Simulation summary

| Formula | System | Method | Remark | a_iso(²⁷Al) [MHz] | Axial part b of the aluminum-27 hyperfine interaction (A∥ = A_iso + 2b) [MHz] |
|---|---|---|---|---|---|
| sapphire (alumina) | Ge substitutional on Al, charge 0, spin 1/2, about C3 symmetry, nucleus: Al with 6 O at 1.86 to 1.97 Å, 2.75 Å from the atom with the most spin | DD-PBE0 on HSE06 geometries | this charge is never the stable one; the isotropic part lacks core polarization | -2.93 | 0.59 |
| aluminum nitride (AlN) | Ge substitutional on N, charge +2, spin 3/2, about C3v symmetry, nucleus: Al with 4 N at 1.86 to 1.90 Å, 4.9 Å from the atom with the most spin, mean of 6 alike | r2SCAN on HSE06 geometries | the isotropic part lacks core polarization | 3.18 | 0.63 |